Si dangling bond (backed by three O) with added H near the interface of SiO2 on Si0.5Ge0.5(001) strained to Si, 3.2 Å into the a-SiO2 from interface 2 | HSE06 (remark: one site in one model; a lower structure may be missing; this method missed its lab check) | energy released on binding a free H atom, with the defect in charge state 0 both before and after 4.24 eV | binding energy with respect to free atomic hydrogen (positive if favorable) for a Fermi level at the Si0.5Ge0.5 valence band edge 4.24 eV | E_b vs. free H atom (E_F = E_v + E_g/2 in Si0.5Ge0.5, > 0 if bound) 4.24 eV | E_b vs. free H atom (E_F = E_c of Si0.5Ge0.5, > 0 if bound) 4.24 eV
C on O's site with added H near the interface of amorphous HfO2 on amorphous InGaZn4O7, 6.2 Å into the amorphous InGaZn4O7 from interface 1 | HSE06 (remark: one site in one model; includes a wider rearrangement of the stack; an unsure charge correction; not checked against measurements) | energy released on binding a free H atom, with the defect in charge state +5 both before and after 3.61 eV | energy released on binding a free H atom, with the defect in charge state +4 both before and after 0.59 eV | binding energy of H relative to a free H atom (positive if bound), Fermi level at the VBM of amorphous InGaZn4O7 5.12 eV | energy gain on capture of a free H atom (positive if bound), Fermi level at the centre of the a-InGaZn4O7 gap 3.88 eV | binding energy with respect to atomic H (positive = exothermic binding) at E_F = E_C of amorphous InGaZn4O7 2.64 eV
missing O atom with H added, near the boundary of amorphous Al2O3 on amorphous SiO2, 2.1 Å into the a-Al2O3 from interface 1 | r²SCAN (remark: one site in one model; not checked against measurements) | energy released on binding a free H atom, with the defect in charge state +1 both before and after 3.90 eV | energy released on binding a free H atom, with the defect in charge state 0 both before and after 2.35 eV
C dangling bond (backed by three Si) with added H near the interface of nitrided SiO2 on 4H-SiC(11-20), 0.8 Å on the 4H-SiC side of interface 1 | HSE06 (remark: one site in one model; a lower structure may be missing; this method missed its lab check) | energy released on binding a free H atom, with the defect in charge state 0 both before and after 4.50 eV | energy released on capture of an isolated hydrogen atom from vacuum (E_F − E_V = 0 in 4H-SiC) 4.50 eV | binding energy relative to an isolated H atom with the Fermi level at midgap of 4H-SiC (positive = bound) 4.50 eV | binding energy relative to an isolated H atom with the Fermi level at the conduction band minimum of 4H-SiC (positive = bound) 2.98 eV
nitrogen dangling bond with three Ga neighbours plus an added H atom, near the interface of Si3N4 grown on the polar faces of GaN, depth 1.1 Å in the GaN, N-polar (000-1) face against Si3N4, interface 2 | HISS (remark: one site in one model; a lower structure may be missing; not checked against measurements) | energy released on binding a free H atom, with the defect in charge state 0 both before and after 4.91 eV | binding energy with respect to free atomic hydrogen (positive if favorable) for a Fermi level at the GaN valence band edge 4.91 eV | E_b vs. free H atom (E_F = E_v + E_g/2 in GaN, > 0 if bound) 4.75 eV | E_b vs. free H atom (E_F = E_c of GaN, > 0 if bound) 2.72 eV
a regular As-As bond with added H near the interface of Al2O3 on As-terminated In0.5Ga0.5As(001), 1.2 Å into the In0.5Ga0.5As from interface 2, the lower As-terminated (001) face of In0.5Ga0.5As against Al2O3 | HSE06 (remark: one site in one model; includes a wider rearrangement of the stack; the passivant doesn't stay bonded at the defect; not checked against measurements) | energy released on binding a free H atom, with the defect in charge state +1 both before and after 3.22 eV
complex of hydrogen with silicon-site nitrogen close to where HfO2 meets (001)-oriented Si, d = 2.1 Å into Si, interface 1: upper Si(001)/HfO2 | r²SCAN (remark: one site in one model; includes a wider rearrangement of the stack; not checked against measurements) | energy released on binding a free H atom, with the defect in charge state 0 both before and after 3.12 eV | E_bind (isolated H atom reference, E_F = E_V + E_g/2 of Si, > 0 if bound) 3.12 eV | H binding energy with respect to the isolated atom, Fermi energy at the conduction-band edge of Si (positive if binding is favourable) 2.87 eV
W on Ga's site with added H near the interface of amorphous SiO2 on β-Ga2O3(-201), β-Ga2O3, d = 2.6 Å from interface 1 | HSE06 (remark: one site in one model; not checked against measurements) | energy released on binding a free H atom, with the defect in charge state +3 both before and after 3.03 eV | energy released on binding a free H atom, with the defect in charge state +2 both before and after 2.13 eV | binding energy (positive if bound) relative to a free H atom (Fermi level at the VBM of β-Ga2O3) 4.46 eV | binding energy (positive if bound) relative to a free H atom (Fermi level at mid-gap of β-Ga2O3) 2.65 eV
B on Si's site with added H near the interface of pseudomorphic Si0.75Ge0.25 on Si(001), d_int = 3.4 Å (in Si0.75Ge0.25, from interface #1) | r²SCAN (remark: one site in one model; not checked against measurements) | binding energy with respect to free atomic hydrogen (positive if favorable) for a Fermi level at the Si0.75Ge0.25 valence band edge 1.88 eV | E_b vs. free H atom (E_F = E_v + E_g/2 in Si0.75Ge0.25, > 0 if bound) 1.60 eV | E_b vs. free H atom (E_F = E_c of Si0.75Ge0.25, > 0 if bound) 1.31 eV
H-containing Au_Si complex near the interface of HfO2/SiO2 on Si0.75Ge0.25(001) coherently strained to Si, 3.0 Å into the Si0.75Ge0.25 from interface 1, its upper (001) face against SiO2 | HISS (remark: one site in one model; not checked against measurements) | E_b vs. free H atom (E_F = E_c of Si0.75Ge0.25, > 0 if bound) 2.02 eV
an N vacancy with added H near the interface of SiO2 on the polar faces of GaN, 1.3 Å into the GaN from interface 1, the Ga face, (0001), of GaN against SiO2 | r²SCAN (remark: one site in one model; the defect moves or rebonds away from this site; includes a wider rearrangement of the stack; an unsure charge correction; the passivant doesn't stay bonded at the defect; its depth differs with its charge; not checked against measurements) | binding energy with respect to free atomic hydrogen (positive if favorable) for a Fermi level at the GaN valence band edge 2.61 eV
complex of hydrogen with silicon-site aluminum close to where SiO2 meets (001)-oriented Si, depth in Si = 3.6 Å, relative to interface 1 | r²SCAN (remark: one site in one model; not checked against measurements) | binding energy relative to an isolated H atom with the Fermi level at the Si valence band maximum (positive = bound) 2.46 eV | E_bind (isolated H atom reference, E_F = E_V + E_g/2 of Si, > 0 if bound) 2.08 eV | H binding energy with respect to the isolated atom, Fermi energy at the conduction-band edge of Si (positive if binding is favourable) 1.70 eV
O dangling bond (backed by one Al) with added H near the interface of amorphous Al2O3 on monolayer MoS2, 0.3 Å into the a-Al2O3 from interface 2 | r2SCAN+rVV10 (remark: one site in one model; a nearby site is lower; a lower state of another sort isn't counted; includes a wider rearrangement of the stack; a lower structure may be missing; not checked against measurements) | binding energy of H relative to the free atom (positive = bound), Fermi energy at the conduction band edge of monolayer MoS2 4.11 eV
missing O atom with H added, near the boundary of amorphous La2O3 on amorphous SiO2, 0.5 Å into the a-La2O3 from interface 1 | HSE06 (remark: one site in one model; not checked against measurements) | energy released on binding a free H atom, with the defect in charge state +1 both before and after 3.82 eV | energy gain on capture of a free H atom (positive if bound), Fermi level at the centre of the a-La2O3 gap 3.60 eV
N_O with an additional H near the a-SiO2/a-InGaZnO4 interface, model 2, 3.5 Å into the a-InGaZnO4 from interface 2 | HSE06 (remark: one site in one model; includes a wider rearrangement of the stack; the passivant doesn't stay bonded at the defect; not checked against measurements) | energy released on binding a free H atom, with the defect in charge state +2 both before and after 4.02 eV | energy released on binding a free H atom, with the defect in charge state +1 both before and after 4.82 eV